Simulation summary

* cubic copper(I) telluride, at 9 GPa: PET-OMat-S (machine-learned potential) (remark: without LO-TO splitting) highest phonon wavenumber at q = 0 (without LO–TO splitting) 159 cm^-1